* Tl2SeSO4F2 (Pm): r²SCAN E_mix (ref. TlSeO2F and TlSO2F, both P21/m) 0.521 meV/atom